First-principles data

## amorphous HfO2 with 6.7 OH per 100 Å² of surface, reaction HfCl4 → HfCl3* + Cl* at a full inhibitor layer of dichlorodimethylsilane (bound by SiMe2Cl2 + H* → SiC2H6Cl* + HCl; 3.3 per nm²), 1.19 nm² supercell, gas pressure 10 Pa
transition-state theory on optB88-vdW//r2SCAN+rVV10 results
remark: not checked against measurements; an unconfirmed saddle; one patch of a glass that a learned potential made; with estimated vibrations
log10 of the rate constant of the reaction from the adsorbed state in s⁻¹ (250 °C): -9.6